Calculations on LaOI/BiITe bilayer with r2SCAN+rVV10 with HSE06 band edges (remark: this method failed a lab check: barrier for holes) yield a barrier height for holes going from the bottom layer to the top layer of 1.22 eV.
Calculations on Ca(OH)2/In2Se3-tet bilayer with r2SCAN+rVV10 with HSE06 band edges (remark: this method failed a lab check: barrier for holes) yield a barrier height for holes going from the bottom layer to the top layer of 0.623 eV.
Calculations on Bi2Se3/WSTe bilayer with r2SCAN+rVV10 with HSE06 band edges (remark: unreliable, as it has next to no gap; this method failed a lab check: barrier for holes) yield a barrier height for holes going from the bottom layer to the top layer of 1.23 eV.
Calculations on WSe2/SnSe2 bilayer with r2SCAN+rVV10 with HSE06 band edges (remark: this method failed a lab check: barrier for holes) yield a barrier height for holes going from the bottom layer to the top layer of -1.22 eV.
With r2SCAN+rVV10 with HSE06 band edges, we obtain for Sb2Te3/GaS bilayer (remark: this method failed a lab check: barrier for holes) a barrier height for holes going from the bottom layer to the top layer of -1.63 eV.
Calculations on WSeS/MoSeS bilayer with r2SCAN+rVV10 with HSE06 band edges (remark: this method failed a lab check: barrier for holes) yield a barrier height for holes going from the bottom layer to the top layer of -0.381 eV.
With r2SCAN+rVV10 with HSE06 band edges, we obtain for PtSSe/PtTeS bilayer (remark: this method failed a lab check: barrier for holes) a barrier height for holes going from the bottom layer to the top layer of -0.261 eV.
With r2SCAN+rVV10 with HSE06 band edges, we obtain for MoTeSe on GaTe (remark: this method failed a lab check: barrier for holes) a barrier height for holes going from the bottom layer to the top layer of 0.0608 eV.